{"formula": "Ba12Cl5F19", "sg": "P-62m, #189", "case": "(11-20) slab, top layer 2 F, then 2 Cl, from the bulk band edges", "xc": "r2SCAN meta-GGA", "VBM depth below vacuum [eV]": 7.5}
{"formula": "Fe2GeO4", "sg": "I41/a, #88", "case": "(1 1 0) slab, top layer Fe2O4, then Ge, from the bulk band edges", "xc": "r²SCAN+U", "VBM depth below vacuum [eV]": 5.2}
{"formula": "Na3AlS3", "sg": "P21/c, #14", "case": "(1 0 0) slab, top layer S, then Na, from the bulk band edges", "xc": "HSE06 hybrid DFT", "VBM depth below vacuum [eV]": 5.8}
{"formula": "MgZnS2", "sg": "Pna21, #33", "case": "(1 1 0) slab, top layer MgS, then ZnS, from the bulk band edges", "xc": "HSE06 hybrid DFT", "VBM depth below vacuum [eV]": 6.9}
{"formula": "CO2", "sg": "P42/mnm, #136", "case": "(1 0 1) slab, top layer O, then C, from the bulk band edges", "xc": "HSE06 hybrid DFT", "VBM depth below vacuum [eV]": 9.8}
{"formula": "MgCdGe2P4", "sg": "I-4, #82", "case": "(0 0 1) slab, top layer half a plane of P, then CdGe, from the bulk band edges", "xc": "HSE06 hybrid DFT", "VBM depth below vacuum [eV]": 5.9}
{"formula": "Sr6ScGa(BO3)6", "sg": "R-3, #148", "case": "(31-42) slab, top layer 2 O, then Sr2B3O4, from the bulk band edges", "xc": "HSE06 hybrid DFT", "VBM depth below vacuum [eV]": 6.8}
{"formula": "Lu2WO6", "sg": "P2/c, #13", "case": "(0 1 3) slab, top layer half a plane of O, then O, from the bulk band edges", "xc": "r2SCAN meta-GGA", "VBM depth below vacuum [eV]": 7.1}
{"formula": "Sr14Al8Ge3", "sg": "R-3, #148", "case": "(01-12) slab, top layer Al, then Sr, from the bulk band edges", "xc": "HSE06 hybrid DFT", "VBM depth below vacuum [eV]": 2.7}
{"formula": "Na2(NH3)2B12H12", "sg": "P-3m1, #164", "case": "(0001) slab, top layer 3 H, then N and 3 H, from the bulk band edges", "xc": "r²SCAN+rVV10", "VBM depth below vacuum [eV]": 5.6}
{"formula": "CaCu2O3", "sg": "Pmmn, #59", "case": "(0 0 1) slab, top layer Ca, then O, from the bulk band edges", "xc": "HSE06 hybrid DFT", "remark": "The ionisation energy lies outside the usual range, so it may be wrong", "VBM depth below vacuum [eV]": 2.6}
{"formula": "HgZnS2", "sg": "Cm, #8", "case": "(3 0 -1) slab, top layer S, then Hg2Zn2S3, from the bulk band edges", "xc": "HSE06 hybrid DFT", "VBM depth below vacuum [eV]": 6.3}
{"formula": "α-NaNH2", "sg": "Fddd, #70", "case": "(1 0 1) slab, top layer H, then Na, from the bulk band edges", "xc": "HSE06 hybrid DFT", "VBM depth below vacuum [eV]": 4.9}
{"formula": "Y2AgCuO4", "sg": "P-6m2, #187", "case": "(0001) slab, top layer half a plane of Ag, then O, from the bulk band edges", "xc": "r2SCAN meta-GGA", "VBM depth below vacuum [eV]": 3.7}
{"formula": "tetragonal AgInS2", "case": "(1 1 0) slab, top layer AgInS2, then AgInS2, from the bulk band edges", "xc": "HSE06 hybrid DFT", "VBM depth below vacuum [eV]": 6.4}
{"formula": "EuAl3(BO3)4", "sg": "C2", "case": "(110) surface, ending in O over O and Al, from the bulk band edges", "xc": "HSE06 hybrid DFT", "VBM depth below vacuum [eV]": 9.6}